First-principles data

According to LDA, BGa<sub>4</sub>P<sub>4</sub>Sb in R3m has a DOS within ~0.2 eV of E<sub>F</sub> of 0.116 states/eV per atom.
According to SG4, InSH in P-6m2 (on the lattice of LaSH) has a DOS within ~0.2 eV of E<sub>F</sub> of 0.443 states/eV per atom and a mean magnitude of the group velocity on the Fermi surface of 4.840 10⁵ m/s.